Calculated properties

[SCAN] HfSSe, freestanding sheet, uniaxial ε = +0.8% along the shortest lattice translation: calculated lowest direct bandgap = 1.095 eV
[HSE06@PBE] MoWTe4, freestanding sheet, uniaxial ΔL/L_0 = -0.75% along the in-plane direction orthogonal to a shortest lattice vector: calculated lowest direct bandgap = 1.695 eV
[GW (G0W0@PBE)] GeSi3O8 (space group P2/m, No. 10): calculated lowest direct bandgap = 6.724 eV
[rSCAN] Ga4In4SSe7 (space group P3m1, No. 156), (0001) in-plane biaxial strain of +1.5%: calculated lowest direct bandgap = 0.660 eV
[GW (G0W0@PBE)] Ba2H3NO6 (space group P-62m, No. 189), uniaxial strain ε = +2% along [0001]: calculated lowest direct bandgap = 5.804 eV
[WC] HfAl2CaO6 (space group Imm2, No. 44), at 6 GPa: calculated lowest direct bandgap = 4.093 eV
[GFN1-xTB (tight binding)] TiSi3C4 (space group P3m1, No. 156): calculated lowest direct bandgap = 0.789 eV
[GW (G0W0@PBE)] Ga3P2As (space group Imm2, No. 44), uniaxial strain ε = +2.4% along [001]: calculated lowest direct bandgap = 1.728 eV